Computed values

1. beta-thallium tellurite: DFT-r2SCAN density 7.82 g/cm³, cohesive energy 3.46 eV/atom
2. TlSmSe₂ (R3̄m, #166): DFT-r2SCAN (remark: 4f moments left out) magnetic moment 0.00 μB/atom
3. Rb₂Ir₃Ge₂As (Cmcm, #63): DFT-r2SCAN volume 24.0 Å³/atom
4. CaLaBiHfO₆ (R3, #146): derived from HSE06, and from the study of self-trapping (r2SCAN, with the carrier's self-interaction removed), with any spin-orbit correction calculated band gap, with any spin-orbit shift, less the depth of the self-trapped hole's level 2.08 eV
5. Nb2Cr3Si (P63/mmc): DFT-r2SCAN magnetic moment 0.00 μB/atom
6. Hf₂Ta₁₃Hg₃ (Cmm2, #35): DFT-r2SCAN formation energy 0.02 eV/atom
7. La3NdSi4O5N6 (P213): DFT-PBEsol bulk modulus 126 GPa
8. Ca₂MnN₂ (C2/m, #12): DFT-r2SCAN magnetic moment 0.00 μB/atom
9. Hg₂Cd₉ (P6̄m2, #187): r2SCAN+rVV10 volume 22.0 Å³/atom
10. Ta3Ir12As2 (C222): DFT-r2SCAN volume 15.2 Å³/atom
11. MnSc2Mo2O12 (Pbcn), (100) surface, slab: large: the study of adsorption in HSE06 (starting from r2SCAN's structures) adsorption energy of OH by HSE06 2.33 eV
12. VCr₂ (I4/mmm, #139): DFT-r2SCAN formation energy 0.03 eV/atom